G-phase Hf$_6$Ni$_{16}$Si$_7$ by r2SCAN (remark: metallic, and in good metals electrons carry most of the heat) → bulk over shear modulus 1.84, longitudinal sound speed 6.05 km/s, transverse sound speed 3.40 km/s, mean sound speed 3.78 km/s, Debye temperature 485 K, minimum lattice thermal conductivity 1.3 W/(m K)